GGA-PBE run on cubic rhodium (110) (space group Fm-3m, #225), 10.7-Å-thick slab finished: N(E) within ~0.2 eV of EF = 1.589 states/eV per atom
GGA-PBEsol run on NiO (space group Fm-3m), (110) surface, 7.3 Å film (remark: not the ground state; doubtful) finished: mean nearest-neighbor separation = 1.986 Å, geometric slab thickness excluding atomic radii = 5.680 Å, minimum nearest-neighbour distance = 1.915 Å
GGA-PBEsol run on rhombohedral NbTaLiNaO6 (space group R3, #146) finished: mean high-frequency relative permittivity = 4.118, directionally averaged long-wavelength refractive index = 2.029, birefringence Δn (ne − no) = -0.390
GGA-PBEsol run on Ta2AsP (space group Imm2), (010) surface, 5.1 Å film (remark: doubtful: it includes the strain energy of another functional's geometry) finished: surface energy σ = 2.83 J/m2